Simulation summary

## clean p(2×2)-reconstructed Si(100) surface with asymmetric dimers, band of the antisymmetric deformation of CH3 bonded to Si (mixed with the umbrella of CH3 bonded to N; 6 modes per cell) at the reacting site after the step SiMe3(NMe2) → SiMe3* + NMe2*, in-plane cell area of 1.2 nm²
r²SCAN+rVV10 results
remark: the product may have lower forms
harmonic wavenumber of the band's lowest mode: 1420 cm-1
harmonic wavenumber of the band's highest mode: 1445 cm-1